tetragonal HgI [I4/mmm, No. 139], -3% (001) biaxial strain, out-of-plane dimension fixed by G0W0+BSE → index of refraction at 589 nm (excitons included) 3.391
hexagonal MgS [P63mc, No. 186] by PBEsol → calculated minimum direct band gap 3.327 eV
orthorhombic ZrFeH [Pmma, No. 51] by PBEsol → total magnetic moment per atom 0.3 Bohr magnetons per atom
EuFCl [P4/nmm], +1% uniaxial strain along [001] by PBEsol → volume 19 Å³/atom
CuGaClBr3 [P1] by PBEsol → ΔH_f -0.8 eV/atom
trigonal CeAg3As2 [P-3m1, No. 164] by SevenNet-0 (machine-learned potential) → ΔH_f -0.4 eV/atom
TiCo2Si6 [P-3m1], -2% biaxial strain in the (11-20) plane by PBEsol → DOS within ~0.2 eV of E_F 0.363 states/eV per atom, E_strain 10.16 meV atom⁻¹, average of the two in-plane principal stresses (tension taken as positive) -5.739 GPa
Rb3AgH4 [Imm2] by PBEsol → effective mass of electrons 0.82 m₀
monoclinic Ag4NiIn3 [P2/m, No. 10], +1% isotropic strain within the (100) plane by r²SCAN → lattice parameter a 4.655 angstrom, cell length b 3.419 angstrom, c-axis length 9.491 angstrom, volumetric mass density 9.282 g/cm3, ⟨d_NN⟩ 2.771 angstrom, distance from silver to the closest atom in its first coordination shell 2.866 angstrom
tetragonal Zr3SiO8 [I-42m, No. 121] by r²SCAN → hole conductivity effective mass (directional harmonic mean) 2.153 m₀
monoclinic MoReS4 [P21/m, No. 11] by r2SCAN+D3(BJ) → DOS within ~0.4 eV of E_F 0.270 states/eV per atom
TiV2MoO6 [R3] by MS-PBEl (remark: doubtful) → highest spin magnetic moment among all atomic sites 1.719 μ_B